Calculations on InGa3Al2N4P2 (C2) with mBEEF (remark: doubtful: it includes the strain energy of another functional's geometry) yield a Ga₂AlN₂P–In₂AlN₂P mixing energy (Imm2 endmembers as reference) of 9.366 meV/atom.